DFT results

## AgBGeO4 (I-4), Be substituting for B, 1 in 4
DD-r2SCANH results
computed HOMO-LUMO energy gap ΔEHL: 0.000 eV
total spin moment ms of the cell: 1 μ_B
max. atomic spin moment ms: 0.140 μ_B